{"formula": "TlCsTe₃", "sg": "P2₁/c", "xc": "r2SCAN+rVV10", "remark": "the crystal is unstable", "energy released on O₂ uptake [eV per molecule]": 5.72}
{"formula": "antimony tritelluride (Sb₂Te₃)", "sg": "C2/m", "xc": "r2SCAN+D4", "remark": "the crystal is unstable", "energy released on O₂ uptake [eV per molecule]": 4.48}
{"formula": "Pb2S3", "sg": "Pnma", "xc": "r2SCAN+rVV10", "remark": "the crystal is unstable", "energy released on O₂ uptake [eV per molecule]": 4.49}
{"formula": "Cu2SnS3", "sg": "Cc", "xc": "r2SCAN", "remark": "the crystal is unstable", "energy released on O₂ uptake [eV per molecule]": 5.81}
{"formula": "AgGaP2Se6", "sg": "P-31c", "xc": "r2SCAN+rVV10", "energy released on O₂ uptake [eV per molecule]": 6.12, "O₂ mass uptake (step 1) [%]": 11.5}
{"formula": "Hg2GeS4", "sg": "I-4", "xc": "r2SCAN+rVV10", "remark": "the crystal is unstable", "energy released on O₂ uptake [eV per molecule]": 4.55}
{"formula": "NdKTe₄", "sg": "P4/nbm", "xc": "r2SCAN+rVV10", "energy released on O₂ uptake [eV per molecule]": 6.86, "O₂ mass uptake (step 1) [%]": 1.4}
{"formula": "lithium indium disulfide (LiInS₂)", "sg": "Pm", "xc": "r2SCAN", "remark": "the crystal is unstable", "energy released on O₂ uptake [eV per molecule]": 4.70}
{"formula": "OsLi₄O₅", "sg": "C2/c", "xc": "r2SCAN", "energy released on O₂ uptake [eV per molecule]": 2.11, "energy released on CO₂ uptake [eV per molecule]": 1.64, "O₂ mass uptake (step 1) [%]": 2.7, "CO₂ mass uptake (step 1) [%]": 7.4}
{"formula": "Ir₃Mn₃Ge₂B", "sg": "P-62m", "case": "species: O2", "xc": "r2SCAN", "energy released on O₂ uptake [eV per molecule]": 7.96, "O₂ mass uptake (step 1) [%]": 2.7}
{"formula": "CdNaAs", "sg": "Pnma", "xc": "r2SCAN", "energy released on O₂ uptake [eV per molecule]": 5.66, "O₂ mass uptake (step 1) [%]": 5.7}
{"formula": "NaMgBi", "sg": "Pnma", "xc": "r2SCAN", "energy released on O₂ uptake [eV per molecule]": 10.23, "O₂ mass uptake (step 1) [%]": 6.2}
{"formula": "Rb₃SbSe₄", "sg": "I-43m", "xc": "r2SCAN+rVV10", "remark": "the crystal is unstable", "energy released on O₂ uptake [eV per molecule]": 3.83}
{"formula": "CuAu3S2", "sg": "C2/c", "xc": "r2SCAN", "remark": "the crystal is unstable", "energy released on O₂ uptake [eV per molecule]": 3.45}
{"formula": "BiBaBS₄", "sg": "C2/m", "xc": "r2SCAN", "energy released on O₂ uptake [eV per molecule]": 6.51, "O₂ mass uptake (step 1) [%]": 4.3}
{"formula": "GeS2", "sg": "P42/nmc", "xc": "r2SCAN+rVV10", "remark": "the crystal is unstable", "energy released on O₂ uptake [eV per molecule]": 4.59}
{"formula": "SnZrS₃", "sg": "Pnma", "xc": "r2SCAN+rVV10", "energy released on O₂ uptake [eV per molecule]": 7.18, "O₂ mass uptake (step 1) [%]": 5.2}
{"formula": "sulvanite copper niobium selenide", "sg": "P-43m", "xc": "r2SCAN+rVV10", "energy released on O₂ uptake [eV per molecule]": 5.41, "O₂ mass uptake (step 1) [%]": 6.7}
{"formula": "InZn₂AgS₄", "sg": "I-4", "xc": "r2SCAN+rVV10", "energy released on O₂ uptake [eV per molecule]": 4.00, "O₂ mass uptake (step 1) [%]": 19.9}
{"formula": "AuPtSe₃", "sg": "P2/m", "xc": "r2SCAN+rVV10", "remark": "the crystal is unstable", "energy released on O₂ uptake [eV per molecule]": 2.30}
{"formula": "LiMgNiIn", "sg": "F-43m", "case": "species: O2", "xc": "r2SCAN", "energy released on O₂ uptake [eV per molecule]": 11.59, "O₂ mass uptake (step 1) [%]": 4.7}
{"formula": "Ni₆Mg₂BH", "sg": "Fm-3m", "case": "species: O2", "xc": "r2SCAN", "energy released on O₂ uptake [eV per molecule]": 10.78, "O₂ mass uptake (step 1) [%]": 3.9}
{"formula": "GaDySb₂", "sg": "Cmcm", "xc": "r2SCAN", "energy released on O₂ uptake [eV per molecule]": 9.53, "O₂ mass uptake (step 1) [%]": 3.4}
{"formula": "NiEr₂Sb₂", "sg": "R3m", "xc": "r2SCAN", "remark": "the crystal is unstable", "energy released on O₂ uptake [eV per molecule]": 10.09}